DFT results

Compound & Space group & System & Functional & Remark & Defect formation energy [eV] \\
\hline
CaAu7 & Fm-3m & neutral Ca-on-Au antisite (next to 10 Au and 2 Ca), 32-atom cell, Ca-rich & r2SCAN & - & -1.4 \\
ScAuSi & P-6m2 & neutral scandium monovacancy (site 2 of 2), 24-atom simulation cell, with respect to the elemental phases & PBEsol & - & 2.9 \\
In$_{2}$Ga$_{3}$Al$_{3}$N$_{8}$ & Cm & neutral nitrogen monovacancy (site 4 of 8), 32-atom simulation cell, with respect to the elemental phases & r2SCAN & - & 5.9 \\
ordered InCl$_{0.25}$I$_{0.75}$ & Cmmm & neutral chlorine monovacancy, 32-atom simulation cell, with respect to the elemental phases & vdW-DF-cx & doubtful: the cell's symmetry or starting geometry may have kept it from a lower structure & 3.3 \\